r2SCAN meta-GGA gives the boron–sulfur complex (B_Al–S_N) in aluminium nitride (AlN) (charge +1, Cs symmetry, atom: the defect's B, with 3 N and 1 S as neighbours) a largest principal self-force constant with all other atoms frozen of 18.6 eV/Å², an intermediate principal value of the onsite force-constant tensor Φ_ii (all other atoms clamped) of 18.6 eV/Å² and a minimum principal value of the onsite force-constant tensor Φ_ii (all other atoms clamped) of 15.1 eV/Å². r2SCAN meta-GGA gives O on As's site next to Sn on Ga's site in zinc-blende GaAs [F-43m] (charge 0, C3v symmetry, atom: the defect's O, with 3 Ga as neighbours) a largest principal self-force constant with all other atoms frozen of 8.99 eV/Å², an intermediate principal value of the onsite force-constant tensor Φ_ii (all other atoms clamped) of 8.96 eV/Å² and a minimum principal value of the onsite force-constant tensor Φ_ii (all other atoms clamped) of 3.31 eV/Å². r2SCAN meta-GGA gives the gallium–sulfur complex (Ga_Si–S_C) in 4H-carborundum (4H polytype, charge +1, Cs symmetry, atom: the defect's S, with 3 Si and 1 Ga as neighbours) a largest principal self-force constant with all other atoms frozen of 21.5 eV/Å², an intermediate principal value of the onsite force-constant tensor Φ_ii (all other atoms clamped) of 21.3 eV/Å² and a minimum principal value of the onsite force-constant tensor Φ_ii (all other atoms clamped) of 19.4 eV/Å². r2SCAN meta-GGA predicts that the gallium–oxygen complex (Ga_Si–Oᵢ) in zinc blende Si₀.₅Ge₀.₅ [F-43m, cubic] (an ordered alloy, charge -1, Cs symmetry, atom: the defect's O, with 1 Si and 1 Ge as neighbours) has a largest principal self-force constant with all other atoms frozen of 46.9 eV/Å², an intermediate principal value of the onsite force-constant tensor Φ_ii (all other atoms clamped) of 6.67 eV/Å² and a minimum principal value of the onsite force-constant tensor Φ_ii (all other atoms clamped) of 1.21 eV/Å². r2SCAN meta-GGA predicts that Si on As's site next to interstitial H in cubic BAs [F-43m] (charge 0, Cs symmetry, atom: the defect's H, with 1 B and 1 Si as neighbours) has a largest principal self-force constant with all other atoms frozen of 24.2 eV/Å², an intermediate principal value of the onsite force-constant tensor Φ_ii (all other atoms clamped) of 3.00 eV/Å², a minimum principal value of the onsite force-constant tensor Φ_ii (all other atoms clamped) of 0.67 eV/Å² and an E_ZP(H) − E_ZP(D) in the harmonic approximation of 68 meV. r2SCAN meta-GGA predicts that an interstitial fluorine atom in bixbyite diindium trioxide [Ia-3, cubic] (charge 0, C1 symmetry, atom: the defect's F, with 3 In and 3 O as neighbours) has a largest principal self-force constant with all other atoms frozen of 16.2 eV/Å², an intermediate principal value of the onsite force-constant tensor Φ_ii (all other atoms clamped) of 5.28 eV/Å² and a minimum principal value of the onsite force-constant tensor Φ_ii (all other atoms clamped) of 1.97 eV/Å². r2SCAN meta-GGA predicts that aluminum at a substitutional site in germanium (Ge) (at the measured lattice, charge -1, Td symmetry, atom: the defect's Al, with 4 Ge as neighbours) has a largest principal self-force constant with all other atoms frozen of 11.3 eV/Å², an intermediate principal value of the onsite force-constant tensor Φ_ii (all other atoms clamped) of 11.3 eV/Å² and a minimum principal value of the onsite force-constant tensor Φ_ii (all other atoms clamped) of 11.2 eV/Å². r2SCAN meta-GGA gives the lithium–hydrogen complex (Li_Be–Hᵢ) in wurtzite beryllium monoxide (charge 0, Cs symmetry, atom: the defect's H, with 1 O and 1 Li as neighbours) a largest principal self-force constant with all other atoms frozen of 49.5 eV/Å², an intermediate principal value of the onsite force-constant tensor Φ_ii (all other atoms clamped) of 2.19 eV/Å², a minimum principal value of the onsite force-constant tensor Φ_ii (all other atoms clamped) of 1.65 eV/Å² and an E_ZP(H) − E_ZP(D) in the harmonic approximation of 88 meV. r2SCAN meta-GGA gives C on O's site next to Li on Ga's site in beta-Ga2O3 [C2/m] (charge +2, at a 6-fold site of Ga, 3-fold site of O and a 4-fold site of O, C1 symmetry, atom: the defect's C, with 2 O, 1 Ga and 1 Li as neighbours) (remark: the structure may be metastable in r2SCAN) a largest principal self-force constant with all other atoms frozen of 56.2 eV/Å², an intermediate principal value of the onsite force-constant tensor Φ_ii (all other atoms clamped) of 47.4 eV/Å² and a minimum principal value of the onsite force-constant tensor Φ_ii (all other atoms clamped) of 11.1 eV/Å².